Simulation summary

substitutional Ru on the Co site at the coincidence-site interface of Si-terminated CoSi₂(111) and Ta-terminated WC-structured TaN(0001) (area per solute 0.86 nm², supercell with 7:12 surface cells, rotation angle 10.9°, in-plane strains in TaN of -2.2% and -2.2%) was studied in DFT (r2SCAN) (remark: not checked against measurements; an idealized interface, with no sites tried inside the TaN; the conductor would break within itself first), where its free-surface segregation energy from a substitutional site in bulk CoSi2 (negative if bound) (solute on the CoSi2 fracture surface) equals -0.53 eV.